DFT results

With r2SCAN+rVV10, we obtain for non-crystalline Al0.55Hf0.26Ti0.19O1.725 (remark: a learned potential made the glass) a material density of 5.273 g/cm3, a modulus of elasticity of 143 GPa, an average number of nearest neighbors per cation of 5.31, a mean bond length of 1.935 angstrom and an E_form of -3.36 eV per atom.